Task: estimate the LAK on r²SCAN geometries result for B-doped 3C-SiC (F-43m) with 3.12% of the Si sites substituted (1.5×10²¹ cm⁻³) (without spin-orbit coupling, periodic arrangement of neutral dopant atoms, undoped bulk r2SCAN cell dimensions) (remark: not checked against measurements).
Answer: hole–dopant scattering potential (rms matrix element × cell volume) for states 0.72 Å⁻¹ apart and 0.16 eV from the band edge 25 eV Å³

Task: estimate the rev-vdW-DF2 result for bond scission in adsorbed NHNH to give 2 NH* on Mo(321) (remark: not checked against measurements).
Answer: energy of reaction with all species adsorbed separately -2.38 eV

Task: estimate the DFT-r2SCAN result for an Al(Si) center in Si2N2O (space group Cmc21) (charge state -1).
Answer: atoms-in-molecules (AIM) charge of one oxygen atom 1.7 Å from the defect's center -1.63 e, N Bader charge (mean of 3 atoms, 1.8 Å from defect centre) -2.31 e, Si Bader charge (mean of 5 atoms, 3.0 Å from defect centre) 3.12 e, Si Bader charge (mean of 2 atoms, 3.1 Å from defect centre) 3.12 e, N Bader charge (mean of 2 atoms, 3.2 Å from defect centre) -2.31 e and atoms-in-molecules (AIM) charge of one oxygen atom 3.4 Å from the defect's center -1.64 e

Q: What does r²SCAN+rVV10 give for a free-standing (011) film of 7 cation layers cut from polar orthorhombic (Pca21) Hf0.5Zr0.5O2 (polar axis c, Hf and Zr in alternate planes, bare) (remark: not checked against measurements; it may have no barrier to the lower form; only metastable; the k-mesh can miss a band edge)?
A: The electron affinity from the bulk CBM at the positive polar surface is 0.89 eV and the electron affinity (EA) based on the bulk conduction band edge, on the face with negative polarisation charge is 2.71 eV.

Q: What does harmonic transition-state theory on RPBE//rev-vdW-DF2 give for the SiF2CH3* → CH3* + SiF2* step on the Ni-terminated (100) facet of δ-Ni2Si, indexed with b < a < c (remark: no saddle was found on the path)?
A: The decadic logarithm of the forward rate coefficient in s⁻¹ at 200 °C is 8.0, the decadic logarithm of the forward rate coefficient in s⁻¹ at 300 °C is 9.1, the decadic logarithm of the forward rate coefficient in s⁻¹ at 400 °C is 9.8 and the log10 of the reverse rate coefficient in s⁻¹ per surface site at 300 °C, for unit coverages of the reacting species is 12.7.

Q: What does PBEsol on HSE06 geometries give for the (Cl(i)–S(Si)) defect complex in Si (charge 0, spin 1/2, about Cs symmetry, nucleus: Si with 1 Cl at 2.09 Å and 3 Si at 2.32 to 2.34 Å, 4.77 Å from the atom with the most spin)?
A: The atomic spin population (Voronoi partitioning) is 0.048 electrons.

Task: estimate the DFT-r2SCAN result for wurtzite-type AlN with indium substituted on 33.3% of the cation sites ((0001) epitaxial film, biaxial strain of +1%, alloy modelled by one Al32In16N48 SQS, spatially uniform P reversal passing through hexagonal BN-like layers) (remark: the same calculation in r2SCAN+rVV10 missed its lab check; real films switch at far lower fields).
Answer: theoretical intrinsic coercivity from the steepest slope of the polarization-reversal path, forward 37.0 MV/cm and intrinsic E_c from the steepest slope of the path (backward) 37.5 MV/cm

Q: What does HSE06 on r²SCAN geometries give for an O atom (bonded to 1 In, 1 Ga and 1 Zn; 2.80 Å from the defect) at an O vacancy holding one H (charge +1; as H on metal; the missing O was bonded to 3 In and 1 Ga; nearest metals In at 2.0 Å, Ga at 2.0 Å, In at 2.7 Å, In at 3.3 Å and Ga at 3.6 Å) in a-In–Ga–Zn–O with cation ratio In:Ga:Zn = 2:1:1 (remark: such values missed their lab check; a learned potential made the glass)?
A: The NQCC C_Q for ¹⁷O is 4.80 MHz.

Task: estimate the scalar-relativistic CCSD(T) result for the isolated neutral Y–Xe diatomic system (lowest-energy state found, with respect to the isolated atoms) (remark: not checked against measurements; less sure, as one determinant describes the pair poorly).
Answer: two-body interaction energy at 2 Å separation 9.708 eV

Q: What does DFT-PBEsol give for rutile TiO2 with 1 Ti replaced by B and 1 by Ta in a supercell of 8 formula units (configuration: lowest energy found, geometry: stress-free, space group: P1, axes: ideal rutile with a ≤ b, single domain, 0 K, fixed strain) (remark: the same calculation in r2SCAN+rVV10 missed its lab check; the field probably drives it into or near another form; the cell is polar, so this may be a frozen ferroelectric's response; undoped rutile TiO2 comes out much too soft)?
A: The differential permittivity along b averaged over fields from −1 to +1 MV/cm is 165, the induced polarization ΔP_b at 1 MV/cm (E ∥ b, polarity with the weaker response) is 7.65 μC/cm², the energy storage density at 1 MV/cm along b, in the stiffer direction is 3.69 J/cm³, the field-induced polarization at 1 MV/cm along b in the softer sense is 21.38 μC/cm² and the stored energy density U under an electric field of 1 MV/cm in the more polarizable sense along b is 10.41 J/cm³.

Q: What does DFT-PBEsol give for random vacancies on the Zr sublattice of ZrAl3 (space group Pm-3m) (5.8 defects per 100 lattice sites, i.e. 23% of the Zr sublattice)?
A: The ρ_calc is 3.80 g cm⁻³ and the (V − V_perfect)/V_perfect at equal number of lattice sites (uncertainty ≥ 0.5 pp) is -2.4 %.

Q: What does RPBE give for InAs (space group F-43m) (in tension along [111], other stresses relaxed)?
A: The true stress σ at a tensile strain of 15% is 7.35 GPa, the true stress σ at a tensile strain of 16.2% is 7.24 GPa and the true stress σ at a tensile strain of 17.5% is 6.96 GPa.

Q: What does rev-vdW-DF2 give for an adlayer of OH on Ni/Si-terminated NiSi(111) (1.16 nm² cell) (remark: the surface itself rearranges; may be far too high, as forms that rebuild the surface were set aside)?
A: The Φ(θ = 13.8 nm⁻²) is 4.66 eV, the mean net charge per adsorbate from Bader analysis, coverage 13.8 per nm² is -0.80 e, the Φ(θ = 14.7 nm⁻²) is 4.46 eV and the mean net charge per adsorbate from Bader analysis, coverage 14.7 per nm² is -0.80 e.

Task: estimate the RPBE result for Fe grown pseudomorphically on Ru(0001) (remark: the same calculation in r2SCAN+rVV10 missed its lab check on wetting; a layer relaxed to another structure in this method).
Answer: incremental formation energy per atom of layer 2 vs. unstrained bulk metal 0.02 eV and incremental formation energy per atom of layer 3 vs. unstrained bulk metal 0.17 eV

Task: estimate the r²SCAN-D4//PBE0-D3(BJ) result for the gas-phase reaction Zn(vinyl)Cl → ZnHCl + C2H2 (remark: not checked against measurements).
Answer: single-step enthalpy barrier at 298 K 244.3 kJ mol⁻¹

Q: What does RPBE//r²SCAN+rVV10 give for the reaction Hf* + F* + Si(CH3)3(OCH3)(g) → Hf(OCH3)* + SiF(CH3)3(g) at a top Hf atom (originally bonded to 6 F) on (100) facet of HfF4 (1.52 nm² supercell) (remark: not checked against measurements)?
A: The reaction energy of the ligand's uptake is -0.47 eV.

Q: What does rev-vdW-DF2//r²SCAN+rVV10 give for MoO2Cl2 adsorbed on a full inhibitor layer of (dimethylamino)trimethylsilane (bound by SiMe3(NMe2) + H* → SiC3H9* + C2H7N; 3.4 per nm²) on a-TiO2 (4.1 OH/nm²) (surface cell area 1.46 nm²) (remark: not checked against measurements; one patch of a glass that a learned potential made)?
A: The energy of molecular adsorption, with negative values meaning bound is -0.41 eV.

Q: What does ωB97M-V/SMD//B3LYP-D4 give for the first transition state in the aqueous cleavage of the Si-C bond of SiF-CH2 at a corner of the cage Si4(CH2)6, whose other corners bear H (a cluster model of SiC) by F⁻ (3 further explicit waters, etchant at 1 mol/L, associative path; at this point: Si-F forms)?
A: The Wiberg bond index of the Si–C bond to the leaving group is 0.80, the IAO net charge q(Si) of the central atom is 1.60 e, the IAO charge on the leaving C is -1.08 e and the Wiberg bond index (WBI) for the incipient Si–F bond is 0.25.

Q: What does ωB97M-V//ωB97X-D3(BJ) give for the gas-phase reaction YF3⁻ → YF2⁻ + F (remark: not checked against measurements)?
A: The 0 K dissociation energy is 6.43 eV.

Q: What does DFT-r2SCAN give for the γ-line for a rigid shift of 1/2[1-10] on the (111) plane of GaN (space group F-43m) (slip between the closely spaced atomic planes (glide set)) (remark: not checked against measurements)?
A: The unstable stacking energy, atoms relaxed laterally as well as along the fault normal is 1842 mJ/m² and the normalized displacement at the GSFE curve maximum, with sideways relaxation also allowed is 0.25.

Task: estimate the ωB97X-D3(BJ) result for gaseous Ti(HCOO)I3.
Answer: permanent dipole moment 2.22 D

Task: estimate the PBE0-D3(BJ)/SMD//B3LYP-D4 result for HF2⁻ attack on a GeH2(SiH3)-SiH3 cluster representing SiGe with Ge–Si bond rupture in aqueous medium (3 additional explicit water molecules, 1 M etchant, direct pathway without adduct formation) (remark: this method missed its lab check; ωB97M-V's barriers for Ge and SiGe are far above those from measured etch rates).
Answer: activation free energy at 25 °C (largest rise from the reactants or any earlier minimum) 165.5 kJ mol⁻¹ and base-10 logarithm of the per-bond Eyring rate in s⁻¹ at 25 °C and an etchant concentration of 1 mol L⁻¹ -16.2

Task: estimate the r²SCAN ΔSCF on r²SCAN+rVV10 geometries result for a C atom (bonded to 3 H and N; one of 2 alike) of intact adsorbed SiMe3(NMe2) on bare Ir(111) slab (areal coverage of 0.98 per square nanometer) (remark: not checked against measurements).
Answer: shift in carbon 1s binding energy, after adding the work function of the surface without adsorbate, from that of C bonded to 3 H and one N in N,N-dimethyltrimethylsilylamine vapour -0.50 eV, C 1s core-level shift in the initial-state approximation, referenced to C bonded to 3 H and N in gaseous Me3SiNMe2 and vacuum-aligned by adding the adsorbate-free surface's work function 1.98 eV and final-state contribution to the C 1s core-level shift relative to C bonded to 3 H and N in gas-phase SiMe3(NMe2) (work function of the adsorbate-free surface added) -2.48 eV

Q: What does DFT-r2SCAN give for Ag at the coincidence interface of Cu(111) with Si-terminated 3C-SiC(111) (substituting on the most open Cu site, one solute atom per 0.72 nm², matched at 13:9 surface cells, rotated by 13.9°, SiC strained by -1.4% and -1.4%) (remark: not checked against measurements; an idealized interface, with no sites tried inside the SiC)?
A: The solute binding energy relative to a substitutional site in bulk Cu, negative if bound is -0.09 eV.